Task: estimate the PET-OMAD-S (machine-learned potential) result for a neutral vacant antimony site in orthorhombic Al3As4In3Sb2 [C222] (relative to the pure elements, supercell of 24 atoms).
Answer: energy of formation 2.32 eV

Task: estimate the hybrid DFT (HSE06) result for rhombohedral As7Pb2Sb7Y12 [R-3] (long dopant–dopant distance).
Answer: electronic DOS in a window of about ±0.4 eV centered on the Fermi energy 0.257 states/eV per atom

Q: What does DFT (r2SCAN) give for orthorhombic HfNi7Mn8 intermetallic [Cmmm] (middle dopant pair) (remark: doubtful: the cells may differ in a second way, such as a distortion that only some of them made, so their differences needn't come from the stated change)?
A: The electronic DOS in a window of about ±0.4 eV centered on the Fermi energy is 0.498 states/eV per atom, the DOS spin polarization near EF is -35.10 % and the pair interaction energy E_int (negative values indicate attraction) is -0.389 eV.

Task: estimate the DFT (r2SCAN) result for a neutral vacant yttrium site (site 3 of 3) in hexagonal Y7Pt3 intermetallic [P63mc] (Pt-rich environment, 40 atoms per supercell).
Answer: energy of formation 0.48 eV

Q: What does DFT (r2SCAN) give for a neutral vacant nickel site (next to 4 Ni and 8 Pt) in tetragonal MnPt4Ni5 intermetallic [P4/m] (30-atom supercell)?
A: The electronic DOS in a window of about ±0.4 eV centered on the Fermi energy is 0.871 states/eV per atom, the DOS spin polarization near EF is -44.87 %, the net magnetic moment of the simulation cell (spin only) is 26.68 μB and the max. atomic spin moment ms is 3.761 μB.

Task: estimate the hybrid DFT (HSE06) result for rhombohedral CaC6 (calcium carbide) [R-3m].
Answer: electronic DOS in a window of about ±0.2 eV centered on the Fermi energy 0.172 states/eV per atom

Task: estimate the DFT (r2SCAN) result for a neutral B interstitial in MoCuAl10 [P-1] (36-atom cell).
Answer: electronic DOS in a window of about ±0.4 eV centered on the Fermi energy 0.421 states/eV per atom

Q: What does HSE12s give for B19 TiPd [Pmma]?
A: The electronic DOS in a window of about ±0.2 eV centered on the Fermi energy is 0.826 states/eV per atom and the mean Fermi speed is 4.186 10⁵ m/s.

Task: estimate the MACE-MPA-0+D3(BJ) (machine-learned potential) result for HgZn4Te5 [Imm2].
Answer: mean atomic volume 29.8 Å3/atom

Q: What does DFT (r2SCAN) give for substitutional phosphorus on the oxygen site in tetragonal scandium oxyfluoride (ScOF) [P41212] (1 out of 16)?
A: The substitution energy is 7.71 eV.

Task: estimate the SOGGA result for BaMgAg2V2O8 [P-3] (remark: doubtful: it includes the strain energy of another functional's geometry).
Answer: formation energy -2.13 eV per atom

Task: estimate the DFT-PBEsol result for orthorhombic Ba3LaO4 (barium lanthanum oxide) [Pmn21].
Answer: formation energy -2.63 eV per atom

Task: estimate the DFT-PBEsol result for substitutional nickel on the indium site (4-fold site) in cubic In3S4 (indium sulfide) [Fd-3m] (doped with 8.33% nickel).
Answer: electronic DOS in a window of about ±0.4 eV centered on the Fermi energy 0.196 states/eV per atom

Q: What does optPBE-vdW give for the (110) surface of Rh2NiSn [Fm-3m] (6.5 Å film)?
A: The magnetic moment per atom is 0.36 Bohr magnetons per atom.

Task: estimate the DFT (r2SCAN) result for orthorhombic Mg2NbAs3 (magnesium niobium arsenide) [Cmc21] (remark: doubtful: a reported test of magnetic order or of stability may not show what is said of it).
Answer: length of lattice vector a 13.76 angstrom and cell length c 5.341 angstrom

Q: What does hybrid DFT (HSE06) give for a neutral Ca-on-I antisite (site 1 of 2) in Ca2HgI4 [R-3m] (28-atom cell) (remark: doubtful)?
A: The calculated maximum bandgap in the neighbourhood of the Fermi energy is 1.391 eV and the net magnetic moment of the simulation cell (spin only) is 1 μB.

Task: estimate the SevenNet-l3i5+D3(BJ) (machine-learned potential) result for TiSe2 [Pca21].
Answer: formation energy -0.95 eV per atom

Task: estimate the PET-OMat-S (machine-learned potential) result for FeCoPt4Ni6 [Immm].
Answer: bulk modulus B 175 GPa

Task: estimate the SevenNet-l3i5 (machine-learned potential) result for the (11-20) facet of rhombohedral CGeV2 [R3m] (film 8.8 angstroms in thickness).
Answer: E_surf 2.29 J/m²

Q: What does SevenNet-l3i5 (machine-learned potential) give for triclinic In3Sb2Sc3Te4 [P-1]?
A: The arithmetic mean of the Voigt and Reuss shear moduli is 15.34 GPa, the Hill Young's modulus EH is 39.92 GPa, the highest phonon frequency at q = 0 for the cell used in the calculation is 175.1 cm⁻¹, the polycrystalline Poisson's ratio ν (Hill average) is 0.301, the polycrystalline longitudinal elastic wave velocity vl is 3.030 km s⁻¹ and the shear sound speed (polycrystalline) is 1.617 km s⁻¹.

Q: What does PET-OMAD-S (machine-learned potential) give for tetragonal TaTiNb4Ge4 (tantalum titanium niobium germanide) [P4/m]?
A: The formation energy is -0.55 eV per atom.

Q: What does PBEsol+DMFT give for substitutional platinum on the molybdenum site in 2H-molybdenum diselenide (1 out of 8)?
A: The largest paramagnetic-state d-shell local moment at long times is 0.091 μB and the largest unscreened (instantaneous) d-shell local moment is 1.779 μB.

Task: estimate the DFT (r2SCAN) result for a neutral vacant tin site (10-fold site) in rhombohedral PdNi2Sn4 intermetallic [R-3m] (28-atom supercell).
Answer: electronic DOS in a window of about ±0.4 eV centered on the Fermi energy 0.389 states/eV per atom

Q: What does HSE12+SOC give for the (1 0 0) facet of orthorhombic Br3ClMgRb2 [Immm] (film 5.0 angstroms in thickness) (remark: doubtful: it includes the strain energy of another functional's geometry)?
A: The E_surf is 0.14 J/m².